a-SiO2 with a surface OH coverage of 4.1 per nm², diethyl disulfide adsorbed, cell footprint 1.45 nm² by r²SCAN+rVV10 (remark: one patch of a glass that a learned potential made; the slab has a lower form) => closest S···H contact, S of the molecule to H of the surface 2.28 angstrom, Bader charge of the adsorbate 0.09 e